Computed values

* amorphous InGaZnO4 of low density (5.24 g/cm³), O atom (bonded to 1 In, 1 Ga and 1 Zn; 2.75 Å from the defect) at an O vacancy holding one H (charge -1; as H on metal; the missing O was bonded to 2 In, 1 Ga and 1 Zn; nearest metals Zn at 1.8 Å, Ga at 1.9 Å, In at 2.0 Å, In at 2.6 Å and In at 3.8 Å): r2SCAN (remark: such values missed their lab check; a learned potential made the glass; it may ionize in a larger cell; metals trap two of the electrons, and in HSE06 such forms are almost never as stable as charge +1) ¹⁷O quadrupole coupling constant (C_Q) 4.57 MHz, quadrupolar asymmetry parameter ηQ 0.48